DFT-PBEsol predicts that TiNb10 in C2/m has a K0 of 175 GPa.
HISS predicts that LaAg3Sb2 in P-3m1 (remark: doubtful: the gap is so narrow that the bands may be inverted) has an electron effective mass m* of 0.11 m0.
DFT (r2SCAN) predicts that a tungsten-for-indium substitution in chalcopyrite silver indium sulfide in I-42d (substitution level 1/8) has a unit-cell parameter a of 5.863 Å, a lattice parameter c of 11.34 Å, a mean dopant–neighbour distance over the 4 closest atoms of 2.301 Å and a ΔV/V (per-atom volumes) of -0.921 %.
MS-PBEl predicts that Pd2AsTe in P21/c has a DOS within ~0.4 eV of EF of 0.464 states/eV per atom.
DFT (r2SCAN) gives the (100) surface of Sr2IrO3 in Immm (3.6 Å film) an avg. NN distance rNN of 2.100 Å, a film thickness t from the outermost nuclear positions of 2.157 Å and a minimum distance between any two atoms of 1.914 Å.
hybrid DFT (HSE06) gives MnGa3 in Fmmm a net magnetic moment μ of 1.00 Bohr magnetons per atom.
DFT (LDA) gives a 2D sheet of Hf2TaSe6 in C2/m (1 ML) a DOS within ~0.2 eV of EF of 0.330 states/eV per atom.
rMS-RPBEl predicts that LaScAgGa in F-43m has a DOS within ~0.4 eV of EF of 0.857 states/eV per atom.
MACE-MPA-0 (machine-learned potential) gives the (100) surface of CdZnO2 in Pna21 (14.7 Å film) an E_surf of 0.72 J/m^2.
DFT (r2SCAN) gives a (100)-oriented Sc4GeS3 surface in I4/mmm (film 13.1 angstroms in thickness) a DOS within ~0.2 eV of EF of 0.400 states/eV per atom.
DFT (r2SCAN) predicts that Y2SiS in I41/amd has a formation energy of -1.65 eV per atom.
DFT (r2SCAN) gives Ca4MgCo3S8 in Fmm2 an average volume per atom of 19.9 Å³ per atom.
DFT (LDA) gives a germanium-for-arsenic substitution (site 1 of 2) in In2Ga2PAs3 in C2 (substitution level 1/12) (remark: doubtful: it includes the strain energy of another functional's geometry) a ΔE_sub of 1.14 eV.
MS1 predicts that a (110)-oriented Ir3InAl2 surface in P4/mmm (film 4.2 angstroms in thickness) (remark: doubtful: it includes the strain energy of another functional's geometry) has an E_surf of 2.30 J/m^2.
DFT-PBEsol predicts that a sodium-for-niobium substitution in NbCo2 in Fd-3m (substitution level 1/8) has a ΔE_sub of 2.72 eV.
As measured, bulk Np (Pnma) has a band gap of 0 eV (a metal, no gap). DFT (r2SCAN) gives the (001) surface of Np in Pnma (3.5 Å film) a calculated band gap of 0.00 eV.
DFT (r2SCAN) predicts that a tin-for-aluminum substitution in YGaAl2 in P4/mmm (substitution level 1/16) has a DOS within ~0.4 eV of EF of 0.329 states/eV per atom.
SevenNet-0 (machine-learned potential) predicts that a neutral silver monovacancy in ScAgTe2 in R3m (vs. pure elements, 28 atoms/cell) has an E_form of 0.14 eV.
PET-OMat-S (machine-learned potential) predicts that a palladium-for-nickel substitution (next to 4 Fe, 2 Ni and 6 Pt) in Fe3Co2Pt3Ni4 in Pmm2 (substitution level 1/16) has a ΔE_sub of 0.20 eV.
HSEsol gives Se substituting for Cl in PrTeCl in P4/nmm (25% Se) a calculated largest Eg near the Fermi energy of 0.617 eV and a calculated ε(lowest unoccupied) − ε(highest occupied) of 0.000 eV.
DFT-PBEsol predicts that MgCu2SiS2TeSe in Cm (remark: doubtful) has a directional harmonic mean hole mass ⟨1/mh*⟩⁻¹ of 0.433 m0.
HISS gives Y2Ni2Se in R-3m a calculated band gap of 0.00 eV.
hybrid DFT (HSE06) gives the (110) surface of Pd4Te in P-421c (7.6 Å film) a work function φ of 4.60 eV.
DFT (r2SCAN) gives SnZrBr6 in R-3 a formation energy of -1.43 eV per atom.
DFT (r2SCAN) predicts that a neutral Pd vacancy in ThPdPb in F-43m (24-atom cell) has an average outward displacement of the defect's nearest neighbors of -0.055 Å and a largest host-atom relaxation distance of 0.092 Å.
SevenNet-0 (machine-learned potential) predicts that Cs4Rb4Te3Se in I4mm has a K0 of 11 GPa.
MACE-MPA-0+D3(BJ) (machine-learned potential) predicts that Sc4GaN5 in Immm has a K0 of 214 GPa.
AM05 predicts that a neutral Ni vacancy (next to 8 Al, 2 Co and 4 Rh) in Rh3CoNi3Al7 in P1 (28-atom cell) has a DOS within ~0.4 eV of EF of 0.459 states/eV per atom.
DFT-PBEsol predicts that a neutral gallium-on-boron antisite defect (site 1 of 5) in Ga2B5P6Sb in R3m (42 atoms per supercell) has a DOS within ~0.4 eV of EF of 0.066 states/eV per atom.
DFT-PBEsol predicts that a neutral manganese-on-cobalt antisite defect (site 1 of 3) in MnCo5Ga6 in Immm (vs. pure elements, 24 atoms/cell) has an E_form of 0.46 eV.
PET-OMat-S (machine-learned potential) gives Cu4Hg2Si2S4Te3Se in P1 an average volume per atom of 23.2 Å³ per atom.
DFT (LDA) predicts that a (11-20)-oriented Pd3Ge4 surface in R-3m (film 9.8 angstroms in thickness) has a DOS within ~0.2 eV of EF of 0.368 states/eV per atom.